| Formula | Space group | Case | Method | Result |
|---|---|---|---|---|
| ordered NbAs0.5P0.5 | Imm2 | (010) slab, 10.1 Å thick layer | DFT (LDA) | D(E) averaged from about 0.2 eV below to about 0.2 eV above EF 0.542 states/eV per atom |
| PdNi3 | Pmmn | - | DFT (PBEsol) | D(E) averaged from about 0.2 eV below to about 0.2 eV above EF 1.933 states/eV per atom; spin polarisation in the vicinity of the Fermi level -82.69 %; maximum spin magnetic moment on a single atom 0.693 μ_B |
| CoPtNi | Imm2 | - | optB88-vdW | D(E) averaged from about 0.2 eV below to about 0.2 eV above EF 0.948 states/eV per atom; Fermi velocity averaged over the Fermi surface 3.202 10⁵ m/s; spin polarisation in the vicinity of the Fermi level -60.88 %; maximum spin magnetic moment on a single atom 1.765 μ_B |
| Ni2Ge3 | P-3m1 | - | DFT (PBE) | D(E) averaged from about 0.2 eV below to about 0.2 eV above EF 0.547 states/eV per atom; elastic constant C11 136.9 GPa; elastic constant C12 112.2 GPa; elastic constant C13 103.4 GPa; elastic constant C33 105.7 GPa; elastic constant C44 13.75 GPa |